Formula, System, Method, Remark, Infrared band strength per cell for out-of-plane polarisation [km/mol]
α-cristobalite SiO₂(101) surface with 4.9 single silanol groups per nm², "band of the Hf-H stretch of HfH bonded to two Cl and two O (one mode per cell) at the reacting site after the step O-HfCl3* + H2 → O-HfHCl2* + HCl (earlier: HfCl4 binds at O-H and loses Cl as HCl), 1.6 nm² surface cell", r²SCAN+rVV10, not checked against measurements; the product may have lower forms, 1.6